First-principles data

Formula	System	Functional	Remark	Fermi level above the 4H-SiC VBM at which charge states +3 and +2 have equal formation energy [eV]
Si on C's site near the interface of nitrided SiO2 on the polar faces of 4H-SiC	0.7 Å into the 4H-SiC from interface 1, the Si face, (0001), of 4H-SiC against nitrided SiO2, at a site bonded to 4 Si	HISS	one site in one model; one charge is only metastable; includes a wider rearrangement of the stack; its rebonding leaves an atom further out short of a bond; the same calculation in HSE06 missed its lab check	-0.23